r²SCAN gives a complex of H at an interstitial site and Mg on the B site in hexagonal boron nitride (0 charge state, lattice parameters fixed at experimental values) (remark: such values missed their lab check, which had only other elements) an initial-state chemical shift of the B 1s binding energy with respect to the defect-free host, averaged over 2 atoms located 2.4 Å from the center of the defect of 0.13 eV, an initial-state chemical shift of the B 1s binding energy with respect to the defect-free host, averaged over 2 atoms located 2.6 Å from the center of the defect of -0.80 eV, an initial-state chemical shift of the B 1s binding energy with respect to the defect-free host, averaged over 2 atoms located 2.7 Å from the center of the defect of -0.85 eV, an initial-state B 1s core-level binding energy shift relative to the pristine crystal for an atom 3.5 Å from the defect center of 0.73 eV and an initial-state chemical shift of the B 1s binding energy with respect to the defect-free host, averaged over 2 atoms located 3.7 Å from the center of the defect of 0.67 eV.